First-principles data

Within DFT-PBEsol, CaLaNi2Si4 [Amm2, No. 38] ((100)-plane biaxial strain: +2%) is found to have a theoretical energy band gap of 0.0 eV.
AlAsO4 [I-4, No. 82] was studied in DFT-HSE06, where its theoretical energy band gap equals 6.5 eV.